Simulation summary

formula & space group & case & lab value & functional & remark & result \\
\hline
molybdenum ditelluride & - & 2D form & - & PBE & - & VBM depth below vacuum 4.88 eV \\
trigonal Cu1 Ga1 O1 Te1 & P3m1, No. 156 & - & - & PBE+U & - & mean density of states in a window of roughly ±0.2 eV centred on E$_{F}$ 0.443 states/eV per atom; mean carrier speed at the Fermi energy 4.640 10⁵ m/s \\
Ni3As2O8 & Cmce & - & - & PBE+U & - & maximum spin magnetic moment on a single atom 1.790 μB \\
trigonal Ga1 In3 Se2 Te2 & P3m1, No. 156 & -1.2% (0001) biaxial strain & - & PBE+D3(BJ) & - & strain along the (0001) plane normal 0.817 % \\
cubic titanium dioxide & Fd-3m, No. 227 & +1.5% (001) biaxial strain & unstrained TiO2 (anatase, I41/amd): refractive index = 2.554 (at 589 nm); unstrained TiO2 (rutile, P42/mnm): electronic permittivity = 7, size of the birefringence = 0.287 (at 589 nm) & PBE & - & lowest q = 0 optical phonon frequency ν$_{opt}$ (minus sign if imaginary) 49.92 cm⁻¹; mean high-frequency relative permittivity 3.235; long-wavelength index of refraction (isotropic average) 1.798; optical anisotropy Δn (n$_{e}$ − n$_{o}$) -0.036 \\
orthorhombic Cu1 Pd1 Sn8 & C222, No. 21 & - & - & MACE-MPA-0 (machine-learned potential) & - & cell volume per atom 24.6 A^3/atom \\
orthorhombic Mg1 O6 Zn5 & C222, No. 21 & - & - & PBEsol & - & lattice constant a 4.558 Å; b 13.68 Å; lattice parameter c 4.559 Å; density ρ 5.225 g/cm³; mean nearest-neighbor separation 1.971 Å; minimum first-shell coordination distance d$_{min}$ of Mg 1.966 Å \\
trigonal ordered Ga$_{0.5}$Al$_{0.5}$P & P3m1, No. 156 & - & - & PBEsol+D3(BJ) & - & formation energy from the elements -0.42 eV atom⁻¹ \\
MnFeAs & P4/nmm & - & - & r2SCAN & - & magnetic moment 0.00 μ_B/atom \\
monoclinic Ni3 Pt1 Si4 & Pm, No. 6 & -1.5% biaxial strain parallel to (001), zero out-of-plane strain & - & r2SCAN & - & mean density of states in a window of roughly ±0.2 eV centred on E$_{F}$ 0.246 states/eV per atom \\
Zn3NCl3 & Pm-3m & - & - & PET-OMat-S (machine-learned potential) & without LO-TO splitting & highest phonon wavenumber at q = 0 (without LO–TO splitting) 287 cm⁻¹ \\
tetragonal sodium iron arsenide & P4/nmm, No. 129 & -2.4% (001) biaxial strain & - & MACE-MPA-0 (machine-learned potential) & - & cell volume per atom 16.3 A^3/atom \\